Simulation summary

Crystal	Case	Method	Remark	Result
Si–N bond cleavage in water of the SiON model cluster Si(OSiH<sub>3</sub>)<sub>2</sub>(NH<sub>2</sub>)–NHSiH<sub>3</sub> by F⁻ accompanied by NH<sub>4</sub>⁺	3 extra explicit H2O, [preassociated etchant] = 1 M, associative mechanism	ωB97M-V/SMD//B3LYP-D4	this method missed its lab check	G<sub>rel</sub> of the reactant complex (RC) at 25 °C, with the infinitely separated reactants set to zero 29.2 kJ mol⁻¹; Gibbs free energy of the first transition state (Si-F bond formation) relative to the separated reactants at 25 °C 38.0 kJ mol⁻¹; free energy of intermediate 1 (adduct) at 25 °C with respect to the separated reactants 19.8 kJ mol⁻¹; TS2 free energy referenced to the free reactants (H-transfer step, T = 25 °C) 24.2 kJ mol⁻¹; Gibbs free energy change from the separated reactants to the second intermediate, an adduct, at 25 °C 3.2 kJ mol⁻¹; Gibbs free energy of TS3 (Si-O bond formation) relative to the separated reactants at 25 °C 36.6 kJ mol⁻¹
the aqueous cleavage of the Si-Ge bond of SiH(GeH3)2-GeH3 (a cluster model of SiGe) by HF2⁻ with NH4⁺	3 further explicit waters, etchant at 1 mol/L, its parts already together, associative path	ωB97M-V/C-PCM//B3LYP-D4	this method missed its lab check	G<sub>rel</sub> of the reactant complex (RC) at 25 °C, with the infinitely separated reactants set to zero 40.3 kJ mol⁻¹; ΔG<sub>TS1</sub> vs. isolated reactants (Si–F bond making plus 2 H transfers, T = 25 °C) 79.3 kJ mol⁻¹; free energy of intermediate 1 (adduct) at 25 °C with respect to the separated reactants 68.4 kJ mol⁻¹; G<sub>rel</sub> of intermediate 2 after bond scission and attachment of a new group to the center (25 °C, reference: separated reactants) 98.6 kJ mol⁻¹; G<sub>rel</sub> of the 3rd TS (H transfer, T = 25 °C, zero at separated reactants) 100.1 kJ mol⁻¹; G(product complex) − G(separated reactants) at 25 °C -29.7 kJ mol⁻¹